Computed values

B3LYP-D4/C-PCM with no outer waters predicts that [TaO(C7H4O3)(OH)2(H2O)]⁻(aq) (distorted octahedral, singlet, ligand bound by 1 carboxyl O and 1 phenolic O; ligand, in any protonation state: salicylate) has a Ta–O bond length to the phenolic donor of 2.034 Å, a Ta–O coordination distance for the bound carboxyl group of 2.083 Å, a length of the terminal Ta–oxo bond of 1.776 Å, a length of the shortest Ta–OH bond of 1.973 Å, a max. tantalum–hydroxide bond length r(Ta–OH) of 1.980 Å and a Ta–O(water) bond distance of 2.467 Å.